Computed values

[r2SCAN meta-GGA] PdSe (space group P63/mmc): upper d-band edge (occupied states) = -1.32 eV
[r2SCAN meta-GGA] CaLaPt8B2 (space group P6/mmm): upper d-band edge (occupied states) = -0.79 eV